LiCsTeCl6 [#149], neutral Cs self-interstitial, 27-atom simulation cell
functional: r2SCAN
maximum host-atom displacement: 0.706 angstrom

CoVSi [#166], neutral H in an interstitial position, 24-atom simulation cell
functional: r2SCAN
maximum host-atom displacement: 0.089 angstrom

Ag2Te2Se [#2], neutral H in an interstitial position, 30-atom simulation cell
functional: PBEsol
maximum host-atom displacement: 1.417 angstrom

PbCoRuO6 [#149], neutral H in an interstitial position, 27-atom simulation cell
functional: r2SCAN
maximum host-atom displacement: 0.225 angstrom

LiH2SeI [#51], neutral H self-interstitial, 40-atom simulation cell
functional: r2SCAN
maximum host-atom displacement: 1.955 angstrom

Sr3Ba3As4P2 [#189], neutral Cu in an interstitial position, 36-atom simulation cell
functional: r2SCAN
maximum host-atom displacement: 0.443 angstrom

NbBiBa2O6 [#148], neutral Ba vacancy, 30-atom simulation cell
functional: HSE06
maximum host-atom displacement: 0.286 angstrom

Pd3AgS4 [P42/m], neutral S interstitial, 32-atom cell
functional: r2SCAN
maximum host-atom displacement: 1.835 angstrom

Zn7S5SeTe [#160], neutral S self-interstitial, 42-atom simulation cell
functional: r2SCAN
maximum host-atom displacement: 1.605 angstrom

EuRu2P2 [I4/mmm], neutral B interstitial, 25-atom cell
functional: PBEsol
maximum host-atom displacement: 0.995 angstrom

Pb3SeTe2 [#2], neutral Te self-interstitial, 24-atom simulation cell
functional: PBEsol
maximum host-atom displacement: 1.427 angstrom

MoTa7 [#47], neutral Mo-on-Ta antisite (site 4 of 5), 32-atom simulation cell
functional: r2SCAN
maximum host-atom displacement: 0.056 angstrom

BiIrSc2O8 [#65], neutral F in an interstitial position, 24-atom simulation cell
functional: r2SCAN
remark: not the ground state
maximum host-atom displacement: 1.008 angstrom

La2Pd6BSn [#12], neutral Kr in an interstitial position, 30-atom simulation cell
functional: r2SCAN
maximum host-atom displacement: 1.068 angstrom

Co7PdSi2Ge2 [#6], neutral B in an interstitial position, 24-atom simulation cell
functional: r2SCAN
maximum host-atom displacement: 0.418 angstrom

GaZr3C2 [#194], neutral Zr self-interstitial, 36-atom simulation cell
functional: r2SCAN
maximum host-atom displacement: 1.914 angstrom